Calculated properties

DFT-r2SCAN gives Be<sub>2</sub>AlGe<sub>2</sub>N<sub>5</sub> [P2<sub>1</sub>] a ρ of 4.58 g cm⁻³ and a signed distance to the hull of all other phases (positive above) of 11 meV atom⁻¹.
r2SCAN+U predicts that KNi<sub>3</sub>TeO<sub>8</sub> [R-3] has a ρ of 4.09 g cm⁻³ and a signed distance to the hull of all other phases (positive above) of 55 meV atom⁻¹.
DFT-r2SCAN predicts that Be<sub>2</sub>ZnP<sub>2</sub> [P-4m2] has a ρ of 3.24 g cm⁻³, a signed distance to the hull of all other phases (positive above) of 5 meV atom⁻¹ and an atomization energy per atom of 3.48 eV per atom.
SCAN predicts that magnesium tetraboride [Pnma] has a ρ of 2.55 g cm⁻³. In the lab, it shows a density of 2.495 g/cm³ (pycnometry).